At the evGW@r²SCAN level, Li3ClI2 (space group Imm2) shows a computed E_g of 7.20 eV.
At the hybrid DFT (HSE06) level, tetragonal Ba2Fe2OSe2H2 (space group No. 139) (remark: doubtful) shows a computed E_g of 1.83 eV.
At the HISS level, hexagonal BaAu2Si (space group No. 194) shows a computed E_g of 0.00 eV.
At the B3PW91 level, orthorhombic C2H2N2O (space group No. 62) shows a computed E_g of 5.68 eV.
According to rVV10, C5H8N4O4 (space group Cc) has a computed E_g of 3.18 eV.
At the DFT (r2SCAN) level, MgGeTeO6 (space group P312) shows a computed E_g of 3.47 eV.
At the DFT (LDA) level, SnIBr2 (space group C2/m) shows a computed E_g of 1.75 eV.
At the GW (G₀W₀@PBEsol) level, triclinic C14H14Br2N2OZn (space group No. 2) shows a computed E_g of 3.82 eV.
According to HSE06+D3(BJ), trigonal ordered HfTaS0.5Se3.5 (space group No. 156) has a computed E_g of 0.00 eV.
According to rMS-RPBEl, C20H8S2 (space group P21/c) (at 4 GPa) has a computed E_g of 2.06 eV.
At the DFT (r2SCAN) level, Cu9Ni2Au (space group P4/mmm) shows a computed E_g of 0.00 eV.
According to WC, cubic PbSiO3 (space group No. 221) has a computed E_g of 1.59 eV.
At the hybrid DFT (HSE06) level, LiZrPdIn (space group P4/nmm) (on the lattice of LiZrNiIn) shows a computed E_g of 0.00 eV.
According to HISS, orthorhombic Y5ScFe2O2 (space group No. 38) (fixed Y5ScGa2O2 cell) has a computed E_g of 0.00 eV.
At the hybrid DFT (HSE06) level, orthorhombic CdFe2O4 (space group No. 74) shows a computed E_g of 2.59 eV. As measured, CdFe2O4 (Fd-3m) has a band gap of 2.3 eV.
According to hybrid DFT (HSE06), YNi2P2 (space group Fddd) has a computed E_g of 0.00 eV.
According to PBEsol+D3(BJ), In2GaAl2BAs6 (space group P1) (P1 order with 60% unlike pairs) (remark: doubtful: the gap is so narrow that the bands may be crossed or inverted) has a computed E_g of 0.11 eV.
At the hybrid DFT (HSE06) level, tetragonal Lu2BiO2 (space group No. 139) (at 4 GPa) shows a computed E_g of 0.00 eV. Measurements on Lu2BiO2 (ThCr2Si2 type, I4/mmm) at ambient pressure find a band gap of 0 eV (a metal, no gap).
At the HSEsol level, Y2ScAlN4 (space group Pmm2) shows a computed E_g of 1.21 eV.
At the WC level, tetragonal Mg2AuAlTe4 (space group No. 121) (fixed Mg2AgAlTe4 cell) shows a computed E_g of 1.10 eV.
According to AM05, monoclinic ordered CdSiSb0.5P0.5As (space group No. 5) has a computed E_g of 0.55 eV.
At the r²SCAN+D4 level, rhombohedral AgSbSeS (space group No. 160) shows a computed E_g of 0.19 eV.
According to DFT (LDA), trigonal VZrPt2S8 (space group No. 156) (at 1.5 GPa) has a computed E_g of 0.00 eV.
At the LAK level, rhombohedral B5P2AsSb2 (space group No. 160) (25% unlike-species pairs, R3m ordering) shows a computed E_g of 0.79 eV.
According to DFT (r2SCAN), stannite-type Cu2HgSiTe4 (+2% strain along the [100] axis, no transverse cell relaxation) has a computed E_g of 0.22 eV.
At the HSE06+D3(BJ) level, rhombohedral YOI (space group No. 166) (-2.4% biaxial strain parallel to (0001)) shows a computed E_g of 2.97 eV.
At the vdW-DF3-opt1 level, orthorhombic TaAu2 (space group No. 71) shows a computed E_g of 0.00 eV.
At the SCAN level, rhombohedral ScGeSbS4 (space group No. 160) (fixed ScGeSbSe4 cell) shows a computed E_g of 0.56 eV.
At the hybrid DFT (HSE06) level, rhombohedral ordered AlP0.5As0.5 (space group No. 166) shows a computed E_g of 0.95 eV.
According to r²SCAN0, rhombohedral In2O3 ([0001]–[1-100] shear strain: +0.75%) has a computed E_g of 3.88 eV. Measurements on unstrained In2O3 (corundum type, R-3c) find a band gap of 3.0 eV (approximate).
According to hybrid DFT (HSE06), Rb2TlBr3 (space group Immm) has a computed E_g of 4.55 eV.
According to DD-PBE0, tetragonal BaPb2GaO4F (space group No. 140) has a computed E_g of 3.29 eV.